Computed values

## the reaction H2O* → OH* + H* on Si-terminated tetragonal WSi2(112)
rev-vdW-DF2 results
remark: not checked against measurements
ΔEr (each adsorbed species calculated separately): -1.52 eV

## Rh [Fm-3m], free-standing 0.56 nm diameter [111] nanowire, 12 atoms per repeat
r²SCAN results
remark: a lower magnetic state may have been missed; magnetic here, unlike the bulk, perhaps spuriously; another spin state competes
Fermi-level DOS per atom: 0.914 states/(eV atom)

## fcc Ir(111) with a flat, clean surface, 102 Å² surface cell
PBEsol + Boltzmann transport results
remark: the same calculation in r2SCAN missed its lab check
1 - p (0 for a specular surface): 0.536
thickness-normalized surface resistivity contribution, Δρ·t per surface, thick film: 3.15 μΩ cm nm
degree of diffuse electron scattering 1 - p without relaxation (0 when purely specular): 0.533
surface-scattering contribution to the resistivity–thickness product per surface, thick-film limit, for fully diffuse scattering (p = 0): 5.88 μΩ cm nm

## decomposition of adsorbed CNH to adsorbed CN and adsorbed H on silicon-terminated TiSi(210) (indexed with b < c < a)
RPBE//rev-vdW-DF2 results
remark: not checked against measurements
ΔEr (each adsorbed species calculated separately): 0.04 eV